Computed values

crystal, space group, case, functional, remark, electron affinity χ [eV]
CdZn3Se3Te, P3m1, "(11-20) surface, 4.1 Å film", DFT (PBEsol), -, 3.31
Cs2TeCl4I2, I4/mmm, "(101) surface, 6.3 Å film", r2SCAN meta-GGA, -, 3.56
tetragonal ordered NaBr0.2I0.8 (001), I4/mmm, 15.8 Å thick film, DFT-LDA, -, 2.87
orthorhombic MnSbSe2Br (010), Pnma, 7.9 Å thick film, DFT (PBEsol), not the ground state, 4.36
rhombohedral PbSnSe2, R3m, "sheet, 1L nanosheet", N12, doubtful, 4.69
tetragonal BaMgAsF (100), P4/nmm, 6.5 Å thick film, DFT (PBEsol), -, 2.73
MgCdTe2, Cm, "(010) surface, 4.6 Å film", HSE06 hybrid DFT, -, 3.00
orthorhombic ScCuSnS3 (110), Cmc2_1, 3.6 Å thick film, HSE12, -, 2.82
RbSrCl2Br, P4/mbm, "(101) surface, 9.4 Å film", DFT (PBEsol), -, 2.33
monoclinic InTaO4 (001), C2/m, 19.9 Å thick film, HSEsol, -, 5.41
Te2Se, -, "neutral Te monovacancy (6-fold site) in a sheet, 48-site supercell", HSE06 hybrid DFT, "doubtful: the cells may differ in a second way, such as a distortion that only some of them made, so their differences needn't come from the stated change", 4.64
monoclinic Tl5InS4, C2/m, "sheet, 2-layer-thick film", rev-vdW-DF2, -, 4.07
HgZn3STe3, P3m1, "(11-20) surface, 10.6 Å film", BEEF-vdW, -, 4.17
Cs2Sb2Al2O7, P-3m1, "(10-11) surface, 8.7 Å film", TASK, -, 1.31
monoclinic Cs4PtO4 (010), C2/m, 9.9 Å thick film, r2SCAN meta-GGA, -, 3.36
CaMgS2, -, "(001) film, thickness: approx. 8 Å, indexing: ordered cell, substitution: Mn for outermost Mg", HISS, -, 1.77